## alpha-MgCl2 (space group R-3m)
DFT-HSE06 results
calculated smallest direct gap: 6.909 eV
experimental value: band gap 9.2 eV

## cubic CH4 (space group I-43m), under an applied pressure of 1 GPa
r2SCANh results
calculated smallest direct gap: 9.488 eV

## rhombohedral In2LaNaI6 (space group R3), -4.5% [0001] uniaxial strain, lateral dimensions fixed
DFT-HSE06 results
calculated smallest direct gap: 3.541 eV
hole mass (harmonic mean over directions): 1.373 m_e
energy relative to the unstrained cell: 4.166 meV/atom
uniaxial stress, positive in tension: -0.652 GPa

## MoWS3Se, two-dimensional structure
WC results
calculated smallest direct gap: 1.676 eV

## NaTiSe4 (space group P21/c), +2% biaxial strain in the (010) plane
DFT-PBEsol results
calculated smallest direct gap: 0.945 eV

## triclinic C5H13N3O3 (space group P-1), +2% equibiaxial strain in (001), other strain components zero
HSE06+D3(BJ) results
calculated smallest direct gap: 5.751 eV
energy relative to the unstrained cell: 0.847 meV/atom
mean in-plane stress, positive in tension: 0.800 GPa

## Pb2Cd3SnSe6 (space group P3m1)
M11 results
calculated smallest direct gap: 4.496 eV
median energy of the optical transitions: 7.066 eV

## rhombohedral CaGeS2O8 (space group R-3m)
EV93 results
calculated smallest direct gap: 4.306 eV

## SrS3 (space group Aea2), +2.4% biaxial strain in the (001) plane, other dimensions held
vdW-DF3-opt1 results
calculated smallest direct gap: 1.062 eV

## wurtzite-stannite HgAg2GeS4
DFT-r2SCAN results
calculated smallest direct gap: 0.622 eV

## monoclinic Sn2NaYS4 (space group P2/m), at the lattice parameters of YAgSn2S4
vdW-DF-C09 results
calculated smallest direct gap: 0.688 eV

## monoclinic In2Mg4AsPN8 (space group Pm)
rSCAN results
calculated smallest direct gap: 2.259 eV